Simulation summary

Task: estimate the r²SCAN+rVV10 result for LiCaSb in F-43m.
Answer: density 3.82 g/cm³, energy above competing phases 176 meV/atom and cohesive energy 3.15 eV/atom

Q: What does r2SCAN give for padmaite (BiPdSe)?
A: The density is 9.55 g/cm³, the energy above competing phases is -25 meV/atom, the cohesive energy is 3.37 eV/atom and the states at Fermi level is 0.40 per eV per atom.
When it is measured, the density is 9.86 g/cm³ (padmaite).

Task: estimate the r2SCAN result for KAgIn2O4 (potassium silver indium oxide) in P-3m1.
Answer: density 6.25 g/cm³, energy above competing phases -1 meV/atom and cohesive energy 4.00 eV/atom

Task: estimate the r²SCAN+rVV10 result for As4C16Hf15Ti4 in P63mc.
Answer: density 10.66 g/cm³, energy above competing phases 89 meV/atom, cohesive energy 7.55 eV/atom and states at Fermi level 0.22 per eV per atom

Q: What does r2SCAN give for Ir2CuB (iridium copper boride) in P63/mmc?
A: The density is 16.00 g/cm³, the energy above competing phases is 38 meV/atom, the cohesive energy is 6.19 eV/atom and the states at Fermi level is 0.40 per eV per atom.

Task: estimate the r2SCAN result for LuInF6 in R-3.
Answer: density 4.85 g/cm³, energy above competing phases 39 meV/atom and cohesive energy 5.06 eV/atom

Task: estimate the r2SCAN result for Ti4WC5 (titanium tungsten carbide) in I4/m.
Answer: density 7.15 g/cm³, energy above competing phases 4 meV/atom, cohesive energy 7.32 eV/atom and states at Fermi level 0.26 per eV per atom

Task: estimate the r2SCAN result for CuTa3S6 in P6322.
Answer: density 7.45 g/cm³, cohesive energy 5.66 eV/atom and states at Fermi level 0.503 per eV per atom